{"compound": "CaGa2O4", "space_group": "P21, monoclinic", "method": "DFT-r2SCAN", "average Ca-site bond length (first coordination sphere) [Å]": 2.496}
{"compound": "CaCO3", "space_group": "C2/m, monoclinic", "method": "DFT-HSE06", "average Ca-site bond length (first coordination sphere) [Å]": 2.667}
{"compound": "Ca2OBrI", "space_group": "C2/m", "method": "DFT-r2SCAN", "average Ca-site bond length (first coordination sphere) [Å]": 2.247}
{"compound": "Ca4Mg2BiAsSb2", "space_group": "Pm, monoclinic", "method": "DFT-PBEsol", "average Ca-site bond length (first coordination sphere) [Å]": 3.376}